compound, space group, method, remark, electro-optic tensor element r41 [pm/V], electro-optic tensor element r12 [pm/V]
SrCa2(TeO3)3, P21, r2SCAN, signs depend on the cell's orientation, 0.54, 0.26